DFT results

TiPdSr2O6 [#87]
functional: r2SCAN shifted to the HSE06 gap
n∞: 2.51
high-frequency dielectric constant: 6.28
n at 589 nm: 2.74
Δn (long-wavelength limit): 0.029
refractive-index anisotropy at 589 nm: 0.059
direct absorption onset at α = 1 μm⁻¹: 2.52 eV

PdLi8O6 [#148]
functional: r2SCAN shifted to the HSE06 gap
n∞: 2.02
high-frequency dielectric constant: 4.07
n at 589 nm: 2.11
Δn (long-wavelength limit): 0.044
refractive-index anisotropy at 589 nm: 0.055
Abbe no.: 15

AgKRb2F5 [#12]
functional: r2SCAN shifted to the HSE06 gap
n∞: 1.83
high-frequency dielectric constant: 3.36
n at 589 nm: 2.28
Δn (long-wavelength limit): 0.850
refractive-index anisotropy at 589 nm: 1.773
direct absorption onset at α = 1 μm⁻¹: 2.54 eV

ScCoTlF6 [#12]
functional: r2SCAN+U shifted to the HSE06 gap
n∞: 1.58
high-frequency dielectric constant: 2.50
n at 589 nm: 1.60
Δn (long-wavelength limit): 0.009
refractive-index anisotropy at 589 nm: 0.007
Abbe no.: 41

K2PbHfTe4 [P2/m]
functional: r2SCAN+rVV10 shifted to the HSE06 gap
n∞: 3.01
high-frequency dielectric constant: 9.03
n at 589 nm: 4.30
Δn (long-wavelength limit): 0.589
refractive-index anisotropy at 589 nm: 2.658
direct absorption onset at α = 1 μm⁻¹: 1.26 eV

C17H13BrClNO [#2]
functional: r2SCAN+rVV10 shifted to the HSE06 gap
n∞: 1.89
high-frequency dielectric constant: 3.59
n at 589 nm: 1.97
Δn (long-wavelength limit): 0.380
refractive-index anisotropy at 589 nm: 0.449
Abbe no.: 15

Ga4NdNaS8 [#70]
functional: r2SCAN shifted to the HSE06 gap
n∞: 2.30
high-frequency dielectric constant: 5.29
n at 589 nm: 2.40
Δn (long-wavelength limit): 0.131
refractive-index anisotropy at 589 nm: 0.151
Abbe no.: 18

AcNpN3 [R-3c]
functional: r2SCAN shifted to the HSE06 gap
n∞: 3.16
high-frequency dielectric constant: 10.0
n at 589 nm: 3.84
Δn (long-wavelength limit): 0.055
refractive-index anisotropy at 589 nm: 0.071
direct absorption onset at α = 1 μm⁻¹: 2.24 eV

Sc2CeCs2S6 [#12]
functional: r2SCAN+rVV10 shifted to the HSE06 gap
n∞: 2.24
high-frequency dielectric constant: 5.01
n at 589 nm: 2.40
Δn (long-wavelength limit): 0.193
refractive-index anisotropy at 589 nm: 0.288
direct absorption onset at α = 1 μm⁻¹: 2.82 eV

LTO CuLa2O4
functional: r2SCAN shifted to the HSE06 gap
n∞: 2.19
high-frequency dielectric constant: 4.78
n at 589 nm: 2.27
Δn (long-wavelength limit): 0.219
refractive-index anisotropy at 589 nm: 0.304
Abbe no.: 16
measured: electronic permittivity 5

GaPbLiF6 [#149]
functional: r2SCAN shifted to the HSE06 gap
n∞: 1.57
high-frequency dielectric constant: 2.48
n at 589 nm: 1.59
Δn (long-wavelength limit): 0.013
refractive-index anisotropy at 589 nm: 0.013
Abbe no.: 50

TaYBa2O6 [#12]
functional: r2SCAN shifted to the HSE06 gap
n∞: 2.01
high-frequency dielectric constant: 4.03
n at 589 nm: 2.05
Δn (long-wavelength limit): 0.006
refractive-index anisotropy at 589 nm: 0.007
Abbe no.: 37

MoTl4F7 [#12]
functional: r2SCAN+U shifted to the HSE06 gap
n∞: 1.91
high-frequency dielectric constant: 3.66
n at 589 nm: 1.99
Δn (long-wavelength limit): 0.086
refractive-index anisotropy at 589 nm: 0.115
Abbe no.: 15

Na3SF [#62]
functional: r2SCAN shifted to the HSE06 gap
n∞: 1.75
high-frequency dielectric constant: 3.06
n at 589 nm: 1.80
Δn (long-wavelength limit): 0.005
refractive-index anisotropy at 589 nm: 0.007
Abbe no.: 19

CdF4 [#12]
functional: r2SCAN+rVV10 shifted to the HSE06 gap
n∞: 1.57
high-frequency dielectric constant: 2.45
n at 589 nm: 1.59
Δn (long-wavelength limit): 0.328
refractive-index anisotropy at 589 nm: 0.360
Abbe no.: 39

Li3ZrV2Se6 [C2/m]
functional: r2SCAN shifted to the HSE06 gap
n∞: 2.96
high-frequency dielectric constant: 8.79
n at 589 nm: 3.01
Δn (long-wavelength limit): 0.731
refractive-index anisotropy at 589 nm: 0.547
direct absorption onset at α = 1 μm⁻¹: 1.26 eV

PF5 [#87]
functional: r2SCAN+rVV10 shifted to the HSE06 gap
n∞: 1.41
high-frequency dielectric constant: 1.98
n at 589 nm: 1.41
Δn (long-wavelength limit): 0.019
refractive-index anisotropy at 589 nm: 0.020
Abbe no.: 130

Cd4Te3Se [R3m]
functional: r2SCAN+rVV10 shifted to the HSE06 gap
n∞: 2.65
high-frequency dielectric constant: 7.04
n at 589 nm: 2.86
Δn (long-wavelength limit): 0.017
refractive-index anisotropy at 589 nm: 0.028
direct absorption onset at α = 1 μm⁻¹: 1.28 eV

AlLiK2P2 [#72]
functional: r2SCAN shifted to the HSE06 gap
n∞: 2.39
high-frequency dielectric constant: 5.71
n at 589 nm: 2.59
Δn (long-wavelength limit): 0.082
refractive-index anisotropy at 589 nm: 0.100
Abbe no.: 8.9

YbBr2 [Pbca]
functional: r2SCAN shifted to the HSE06 gap+SOC
n∞: 1.95
high-frequency dielectric constant: 3.79
n at 589 nm: 2.02
Δn (long-wavelength limit): 0.017
refractive-index anisotropy at 589 nm: 0.021
Abbe no.: 14

Cs2MnGeCl6 [Fm-3m]
functional: r2SCAN+U+rVV10 shifted to the HSE06 gap
n∞: 1.95
high-frequency dielectric constant: 3.79
n at 589 nm: 2.02
Abbe no.: 18
direct absorption onset at α = 1 μm⁻¹: 3.75 eV
calculated energy difference ΔE (absorption onset minus band gap): 0.28 eV

NpTm3K3S8 [#166]
functional: r2SCAN+rVV10 shifted to the HSE06 gap
n∞: 2.09
high-frequency dielectric constant: 4.37
n at 589 nm: 2.16
Δn (long-wavelength limit): 0.139
refractive-index anisotropy at 589 nm: 0.169
Abbe no.: 19

CuAlSeS [Cc]
functional: r2SCAN shifted to the HSE06 gap
n∞: 2.45
high-frequency dielectric constant: 6.00
n at 589 nm: 2.59
Δn (long-wavelength limit): 0.040
refractive-index anisotropy at 589 nm: 0.046
direct absorption onset at α = 1 μm⁻¹: 2.89 eV

RuRb5O4F2 [#38]
functional: r2SCAN shifted to the HSE06 gap
n∞: 1.66
high-frequency dielectric constant: 2.75
n at 589 nm: 1.71
Δn (long-wavelength limit): 0.009
refractive-index anisotropy at 589 nm: 0.012
direct absorption onset at α = 1 μm⁻¹: 2.71 eV